Computed values

formula, symmetry, case, method, remark, result, expt.
PbNb2O6, R3, "under biaxial strain of +1% in the (0001) plane, other dimensions fixed", r²SCAN, -, "hole mass (harmonic mean over directions) 2.365 m_e; energy relative to the unstrained cell 1.370 meV/atom; mean in-plane stress, positive in tension 1.975 GPa", -
Li2TaNbO6, Pmm2, -, PBEsol, doubtful, hole mass (harmonic mean over directions) 1.696 m_e, -
ZrWO5, Pm, "(001) biaxial strain, ε = -1%", rev-vdW-DF2, -, "hole mass (harmonic mean over directions) 1.774 m_e; energy relative to the unstrained cell 2.449 meV/atom; mean in-plane stress, positive in tension -2.977 GPa", -
Hf2ZrSiO8, Cmmm, at the lattice parameters of Hf2ZrTiO8, LAK, -, hole mass (harmonic mean over directions) 2.411 m_e, -
CsYHf2O6, P4/mmm, -, PBE, -, hole mass (harmonic mean over directions) 1.624 m_e, -
chalcopyrite CuAlS2, -, -, revPBE+D3(BJ), -, hole mass (harmonic mean over directions) 0.741 m_e, "hole mass 1.1 m_e (single crystal, heavy holes, topmost valence band V1, from exciton translation mass 1.0-1.3, exciton reflectivity analysis)"
ordered Ge1.5Si1.5N4, Pm, "(100) biaxial strain, ε = -0.5%", PBEsol, doubtful, hole mass (harmonic mean over directions) 1.341 m_e, -
InGa3Se2S2, P3m1, "ε_[11-20] = +2%, uniaxial", PBE+D3(BJ), -, "hole mass (harmonic mean over directions) 0.267 m_e; energy relative to the unstrained cell 2.240 meV/atom; uniaxial stress, positive in tension 1.522 GPa", -
ZnSiCl6, P-3, -, PBE, doubtful, hole mass (harmonic mean over directions) 4.489 m_e, -
WTeMoO9, P3m1, "+3% shear, axes [0001] and [1-100]", PBEsol, doubtful, hole mass (harmonic mean over directions) 1.577 m_e, -
In3AlO6, R3, -, PBE, doubtful, hole mass (harmonic mean over directions) 2.325 m_e, -
TaSbO5, Pm, -, PBEsol+U, -, hole mass (harmonic mean over directions) 1.991 m_e, -
ordered Ge0.375Si0.625, Amm2, "under biaxial strain of +2% in the (100) plane, other dimensions fixed", r²SCAN, -, hole mass (harmonic mean over directions) 0.159 m_e, -
2H-WSSe, P63mc, +2% biaxial strain in the (0001) plane, LDA, -, hole mass (harmonic mean over directions) 0.641 m_e, -
YInAlN3, P21, -, PBE, -, hole mass (harmonic mean over directions) 1.880 m_e, -
CdInGaSe4, I-4, "(110) biaxial strain, ε = -4.5%", GLLB-SC, -, hole mass (harmonic mean over directions) 0.303 m_e, -
CuBiSCl2, Cmcm, "ε_[100] = +1%, uniaxial", LDA, doubtful, hole mass (harmonic mean over directions) 1.018 m_e, -
Cs3YBr6, Fm-3m, -, PBEsol, doubtful, hole mass (harmonic mean over directions) 2.452 m_e, -
HfZrSi2O8, I-4m2, +1% biaxial strain in the (110) plane, PBE, -, "hole mass (harmonic mean over directions) 2.342 m_e; energy relative to the unstrained cell 2.036 meV/atom; mean in-plane stress, positive in tension 3.129 GPa", -
InGaAlP3, P3m1, +1.2% shear strain between [1-100] and [0001], PBE, -, hole mass (harmonic mean over directions) 0.243 m_e; energy relative to the unstrained cell 0.370 meV/atom; shear stress 0.438 GPa, -
CaAl2ZrO6, R32, -, r²SCAN, -, hole mass (harmonic mean over directions) 1.015 m_e, -
Ge3SiO8, Immm, "-3.6% uniaxial strain along [100], other dimensions held", PBE, -, "hole mass (harmonic mean over directions) 1.344 m_e; energy relative to the unstrained cell 22.61 meV/atom; uniaxial stress, positive in tension -22.42 GPa", -
SiSn2GeO8, Cmm2, -, TASK, -, hole mass (harmonic mean over directions) 1.435 m_e, -
MgCd4Se3Te2, R3m, -, PBE+D4, -, hole mass (harmonic mean over directions) 0.217 m_e, -
CdHgZnS3, P3m1, -, PBE, -, hole mass (harmonic mean over directions) 0.180 m_e; shear modulus (Hill average) 19.67 GPa; Young's modulus (Hill average) 52.80 GPa; elastic constant C11 83.55 GPa; elastic constant C12 40.41 GPa, -
Tl2SiF6, Fm-3m, -, LDA, -, hole mass (harmonic mean over directions) 1.005 m_e, -
ScBa2TaO6, Pmm2, -, PBE, doubtful, hole mass (harmonic mean over directions) 1.726 m_e, -
Cs2InBiF6, Fm-3m, -, WC, -, hole mass (harmonic mean over directions) 0.312 m_e, -
P-AuBr, -, "(001) biaxial strain, ε = -1.2%", PBE+D3(BJ), doubtful, hole mass (harmonic mean over directions) 0.706 m_e, -
TaNbO5, Pm, +1% biaxial strain in the (001) plane, PBEsol, doubtful, hole mass (harmonic mean over directions) 2.175 m_e, -
LaTaO4, P2/c, "+6.75% shear, axes [001] and [010]", PBE, -, hole mass (harmonic mean over directions) 2.012 m_e; energy relative to the unstrained cell 12.70 meV/atom; shear stress 4.255 GPa, -
HfZrSnS6, P3m1, -, LDA, -, hole mass (harmonic mean over directions) 0.652 m_e, -